crystal & case & theory & remark & mean optical permittivity \\
\hline
tetragonal polymorph of Hf$_{0.5}$Zr$_{0.5}$O$_{2}$ (P42/nmc) with silicon replacing 6.25% of the host cations & σ = 0, single SQS configuration, Hf$_{15}$Zr$_{15}$Si$_{2}$O$_{64}$ & LDA & not checked against measurements; the tetragonal cell is distorted, and is tetragonal only on average; the cell is held, and may deform if free & 5.25 \\
Gd,Ge-codoped m-ZrO$_{2}$ (P21/c), 6.25% Gd and 3.12% Ge per cation site, compensating V_O on 1.56% of O sites & σ = 0, single SQS configuration, Zr$_{29}$Gd$_{2}$GeO$_{63}$ & LDA & not checked against measurements & 5.18 \\
tetragonal polymorph of HfO$_{2}$ (P42/nmc) with silicon replacing 9.38% of the host cations & σ = 0, single SQS configuration, Hf$_{29}$Si$_{3}$O$_{64}$ & PBEsol & not checked against measurements; the tetragonal cell is distorted, and is tetragonal only on average & 4.98 \\
tetragonal (P42/nmc) Hf0.5Zr0.5O2 with Ba on 3.12% of the cation sites and compensating vacancies on 1.56% of the O sites & clamped to the polar phase's (001) plane at -1% biaxial strain, in its own lowest orientation, one quasi-random Zr16Hf15BaO63 cell & LDA & not checked against measurements; the tetragonal cell is distorted, and is tetragonal only on average & 5.35 \\
monoclinic (P21/c) Hf0.5Zr0.5O2 with Ce on 9.38% of the cation sites & stress-free, one quasi-random Zr15Hf14Ce3O64 cell & r2SCAN+rVV10 & not checked against measurements & 4.92 \\
Pr-doped tetragonal (P42/nmc) HfO$_{2}$ with Pr on 12.5% of cation sites and compensating vacancies on 3.12% of O sites & σ = 0, single SQS configuration, Hf$_{28}$Pr$_{4}$O$_{62}$ & PBEsol & not checked against measurements; the tetragonal cell is distorted, and is tetragonal only on average; the cell is held, and may deform if free & 5.09 \\
monoclinic HfO$_{2}$, space group P21/c, with In on 12.5% and Nb on 12.5% of cation sites & σ = 0, single SQS configuration, Hf$_{24}$In$_{4}$Nb$_{4}$O$_{64}$ & HSE06 & not checked against measurements & 4.42 \\
tetragonal (P42/nmc) HfO2 with Gd on 6.25% of the cation sites and compensating vacancies on 1.56% of the O sites & clamped to the polar phase's (111) plane at 0% biaxial strain, in its own lowest orientation, one quasi-random Hf30Gd2O63 cell & r2SCAN+rVV10 & not checked against measurements; the tetragonal cell is distorted, and is tetragonal only on average & 4.70 \\
tetragonal (P42/nmc) Hf0.5Zr0.5O2 with Be on 3.12% of the cation sites and compensating vacancies on 1.56% of the O sites & clamped to the polar phase's (111) plane at -2% biaxial strain, in its own lowest orientation, one quasi-random Zr16Hf15BeO63 cell & PBEsol & not checked against measurements; the tetragonal cell is distorted, and is tetragonal only on average & 5.21 \\
polar orthorhombic (Pca21) ZrO2 with Al on 6.25% of the cation sites and compensating vacancies on 1.56% of the O sites, with the dopants filling adjacent cation planes in turn, normal to the polar phase's b axis & stress-free, Zr30Al2O63 cell & HSE06 & not checked against measurements & 4.55 \\
monoclinic (P21/c) ZrO2 with Mn on 3.12% of the cation sites and compensating vacancies on 1.56% of the O sites & stress-free, one quasi-random Zr31MnO63 cell & r2SCAN+rVV10 & not checked against measurements & 4.86 \\
tetragonal polymorph of ZrO$_{2}$ (P42/nmc) with silicon replacing 6.25% of the host cations & on a (111) polar-phase template at -1% epitaxial strain, in its own energetically favored orientation, one Zr$_{30}$Si$_{2}$O$_{64}$ quasirandom configuration & PBEsol & not checked against measurements & 5.42 \\
tetragonal (P42/nmc) Hf0.5Zr0.5O2 with La on 6.25% of the cation sites and compensating vacancies on 1.56% of the O sites & clamped to the polar phase's (111) plane at 0% biaxial strain, in its own lowest orientation, one quasi-random Hf15Zr15La2O63 cell & PBEsol & not checked against measurements; the tetragonal cell is distorted, and is tetragonal only on average & 5.31 \\
monoclinic (P21/c) Hf0.5Zr0.5O2 with Y on 12.5% of the cation sites and W on 6.25% of the cation sites & stress-free, one quasi-random Hf13Zr13Y4W2O64 cell & HSE06 & not checked against measurements & 4.41 \\
Sr-doped tetragonal (P42/nmc) HfO$_{2}$ with Sr on 9.38% of cation sites and compensating vacancies on 4.69% of O sites & σ = 0, single SQS configuration, Hf$_{29}$Sr$_{3}$O$_{61}$ & r2SCAN+rVV10 & not checked against measurements; the tetragonal cell is distorted, and is tetragonal only on average & 4.58 \\
Pca21-phase HfO$_{2}$ doped with 12.5% La and 6.25% Ce (cation-site basis) and containing 3.12% compensating O vacancies (O-site basis) & σ = 0, single SQS configuration, Hf$_{26}$La$_{4}$Ce$_{2}$O$_{62}$ & LDA & not checked against measurements; the polar phase is strongly distorted & 5.29 \\
monoclinic ZrO$_{2}$, space group P21/c, with Ga on 12.5% and Ta on 12.5% of cation sites & σ = 0, single SQS configuration, Zr$_{24}$Ga$_{4}$Ta$_{4}$O$_{64}$ & PBEsol & not checked against measurements & 5.35 \\
t-ZrO$_{2}$ (space group P42/nmc) with 6.25% La on cation sites, 1.56% compensating V_O and 1.56% uncompensated V_O, each per O site & σ = 0, single SQS configuration, Zr$_{30}$La$_{2}$O$_{62}$ & PBEsol & not checked against measurements & 5.77 \\
Zn-doped tetragonal (P42/nmc) ZrO$_{2}$ with Zn on 3.12% of cation sites and compensating vacancies on 1.56% of O sites & on a (111) polar-phase template at 0% epitaxial strain, in its own energetically favored orientation, one Zr$_{31}$ZnO$_{63}$ quasirandom configuration & r2SCAN+rVV10 & not checked against measurements & 5.05 \\
tetragonal (P42/nmc) Hf0.5Zr0.5O2 with Y on 12.5% of the cation sites and compensating vacancies on 3.12% of the O sites & clamped to the polar phase's (111) plane at +2% biaxial strain, in its own lowest orientation, one quasi-random Hf14Zr14Y4O62 cell & r2SCAN+rVV10 & not checked against measurements; the tetragonal cell is distorted, and is tetragonal only on average & 4.74 \\
tetragonal polymorph of ZrO$_{2}$ (P42/nmc) with cerium replacing 37.5% of the host cations & σ = 0, single SQS configuration, Zr$_{20}$Ce$_{12}$O$_{64}$ & PBEsol & not checked against measurements & 6.50 \\
monoclinic HfO$_{2}$, space group P21/c, with La on 3.12% and Nb on 3.12% of cation sites & σ = 0, single SQS configuration, Hf$_{30}$LaNbO$_{64}$ & r2SCAN & not checked against measurements & 4.61 \\
tetragonal (P42/nmc) HfO2 with La on 6.25% of the cation sites and Ta on 6.25% of the cation sites & stress-free, one quasi-random Hf28La2Ta2O64 cell & r2SCAN+rVV10 & not checked against measurements; the tetragonal cell is distorted, and is tetragonal only on average & 4.78 \\
monoclinic (P21/c) ZrO2 with Y on 12.5% of the cation sites, Ce on 6.25% of the cation sites and compensating vacancies on 3.12% of the O sites & stress-free, one quasi-random Zr26Y4Ce2O62 cell & LDA & not checked against measurements & 5.21 \\